DFT-LDA gives HfGa4 (Im-3m) a density of states within about 0.4 eV of the Fermi level of 0.997 states/eV per atom.